compound  space group  case  functional  remark  result
Sr₂In₂Al  C2/m, No. 12  Alᵢ⁰ center, pure-element reservoirs, 30-atom supercell  r2SCAN  -  formation enthalpy 1.06 eV
Cu₃AsS₄  P4̄3m, No. 215  Li_As center, 1 out of 8  optB88-vdW  -  DOS within ~0.4 eV of E_F 0.441 states/eV per atom
CaAu2  Imma  neutral O interstitial, 24-atom cell, Ca-rich  r2SCAN  -  formation enthalpy -2.41 eV
NbFe₄Pt₅ (101) surface  P4/mmm, No. 123  film 10.8 angstroms in thickness  HSE06  -  calculated band gap 0.00 eV
Ba₂ThAg₂Se₅  C2/m, No. 12  -  HISS  -  calculated band gap 2.03 eV
PtIn₂  Fm3̄m, No. 225  Ta_Pt center, 1 out of 8  TPSS  doubtful: it includes the strain energy of another functional's geometry  energy of substitution 3.94 eV
BaZnIn₆  P4/mmm, No. 123  -  r2SCAN+D3(BJ)-ATM  -  DOS within ~0.4 eV of E_F 0.282 states/eV per atom
TaVFe₄  F4̄3m, No. 216  v_Ta⁰ center, cell size N_atoms = 24  r2SCAN  doubtful  DOS within ~0.4 eV of E_F 0.815 states/eV per atom; spin polarization near the Fermi level -18.65 %; total spin magnetic moment of the cell 24.57 Bohr magnetons; maximum atom-resolved spin moment 2.417 Bohr magnetons
BaCu₂HfSe₄ (001) surface  I222, No. 23  film 12.7 angstroms in thickness  HSE06  -  IP 5.76 eV
Gd₂GeO₅  P2₁/c, No. 14  W_Ge center, 1 out of 4  PBEsol  -  total spin magnetic moment of the cell 57.98 Bohr magnetons; maximum atom-resolved spin moment 6.871 Bohr magnetons
FeNbGe₂ (100) surface  P4/nmm, No. 129  film 5.4 angstroms in thickness  PBEsol  -  average distance from each atom to its closest neighbor 2.505 Å; separation of the film's two opposite outermost atomic planes 3.796 Å; minimum interatomic distance 2.401 Å
In₂Ga₄PAs₅  Cm, No. 8  V_As⁰ center (site 5 of 5), pure-element reservoirs, 36-atom supercell  HSE06  doubtful: it includes the strain energy of another functional's geometry  formation enthalpy 3.23 eV
PbSn₂Te₃  Immm, No. 71  V_Pb⁰ center, pure-element reservoirs, 30-atom supercell  PET-OMat-S (machine-learned potential)  -  formation enthalpy 0.76 eV
TiGeN₂O (010) surface  Cc, No. 9  film 6.0 angstroms in thickness  r2SCAN  -  CBM depth below vacuum 3.27 eV
SnPt2S2Se4  Cm  neutral Sn-on-Pt antisite (next to 6 Se), 36-atom cell  rVV10  doubtful: the average over energy may be far from the value at the Fermi level itself, and can even change the other way  DOS within ~0.4 eV of E_F 0.151 states/eV per atom
NbVGe₂Sb₂  P4mm, No. 99  neutral antisite vanadium on the Nb sublattice, pure-element reservoirs, 24-atom supercell  MS-B86bl  doubtful: it includes the strain energy of another functional's geometry  formation enthalpy 0.63 eV